First-principles data

According to r2SCAN, ThRh2Ge2 (space group I4/mmm) has an atomic volume of 18.1 Å³ per atom.
According to r2SCAN+rVV10, Li3Pb2PaSe6 (space group C2/m) has an atomic volume of 24.6 Å³ per atom.